Simulation summary

1. the third transition state in the aqueous cleavage of the Si-N bond of Si(NH2)2(OH)-NHSiH3 (a cluster model of silicon nitride) by HF2⁻, 3 further explicit waters, etchant at 1 mol/L, associative path; at this point: H transfer: ωB97M-V/SMD//B3LYP-D4 Si–N(leaving group) Wiberg bond index 0.41, intrinsic atomic orbital partial charge on the central silicon atom 1.82 e, q<sub>IAO</sub>(leaving N) -0.96 e
2. first intermediate in the NH<sub>3</sub>-assisted hydrolysis of the Si-N bond of the silicon nitride cluster model Si(NHSiH<sub>3</sub>)<sub>3</sub>-NH<sub>2</sub> in aqueous solution, 3 further explicit waters, etchant at 1 mol/L, associative path; at this point: adduct: ωB97M-V/SMD//B3LYP-D4 Si–N(leaving group) Wiberg bond index 0.71, intrinsic atomic orbital partial charge on the central silicon atom 1.68 e, q<sub>IAO</sub>(leaving N) -0.98 e, Wiberg bond index of the newly formed Si–O bond 0.46
3. first transition state in the aqueous cleavage of the Si-N bond of SiF2-NH in the ring SiF2NH(SiH2NH)2 (a cluster model of silicon nitride) by F⁻, 3 further explicit waters, etchant at 1 mol/L, associative path; at this point: Si-O forms and H transfer: ωB97M-V/SMD//B3LYP-D4 Si–N(leaving group) Wiberg bond index 0.77, intrinsic atomic orbital partial charge on the central silicon atom 1.92 e, q<sub>IAO</sub>(leaving N) -1.19 e, WBI of the forming Si–O bond 0.15
4. first transition state in the aqueous cleavage of the Si-N bond of Si(OH)3-NH2 (a cluster model of silicon nitride) by acid hydrolysis with H3O⁺, 1 further explicit water, etchant at 1 mol/L, associative path; at this point: Si-O forms: ωB97M-V/SMD//B3LYP-D4 Si–N(leaving group) Wiberg bond index 0.51, intrinsic atomic orbital partial charge on the central silicon atom 1.90 e, q<sub>IAO</sub>(leaving N) -0.78 e, WBI of the forming Si–O bond 0.21
5. the first transition state in the aqueous cleavage of the Si-N bond of Si(NH2)3-N(SiH3)2 (a cluster model of silicon nitride) by acetic acid, 3 further explicit waters, etchant at 1 mol/L, associative path; at this point: Si-O forms: ωB97M-V/SMD//B3LYP-D4 Si–N(leaving group) Wiberg bond index 0.79, intrinsic atomic orbital partial charge on the central silicon atom 1.75 e, q<sub>IAO</sub>(leaving N) -1.32 e, WBI of the forming Si–O bond 0.05
6. second transition state for H<sub>3</sub>PO<sub>4</sub>-assisted hydrolysis of the Si–N bond in the silicon nitride cluster model Si(NH<sub>2</sub>)<sub>3</sub>-NHSi(NH<sub>2</sub>)<sub>3</sub> in aqueous solution, 3 further explicit waters, etchant at 1 mol/L, associative path; at this point: H transfer: ωB97M-V/SMD//B3LYP-D4 Si–N(leaving group) Wiberg bond index 0.67, intrinsic atomic orbital partial charge on the central silicon atom 1.71 e, q<sub>IAO</sub>(leaving N) -1.20 e
7. the third intermediate in the aqueous cleavage of the Si-N bond of Si(NH2)2F-NHSiH3 (a cluster model of silicon nitride) by water (helped by H2SO4), 3 further explicit waters, etchant at 1 mol/L, its parts already together, associative path; at this point: adduct: ωB97M-V/SMD//B3LYP-D4 Si–N(leaving group) Wiberg bond index 0.70, intrinsic atomic orbital partial charge on the central silicon atom 1.79 e, q<sub>IAO</sub>(leaving N) -1.19 e
8. transition state of the first step of aqueous silicon–nitrogen bond cleavage by HF<sub>2</sub>⁻ in the silicon nitride model compound Si(NH<sub>2</sub>)<sub>2</sub>(OH)–NH<sub>2</sub>, 3 further explicit waters, etchant at 1 mol/L, associative path; at this point: Si-F forms: ωB97M-V/SMD//B3LYP-D4 Si–N(leaving group) Wiberg bond index 0.87, intrinsic atomic orbital partial charge on the central silicon atom 1.81 e, q<sub>IAO</sub>(leaving N) -1.04 e, WBI of the forming Si–F bond 0.14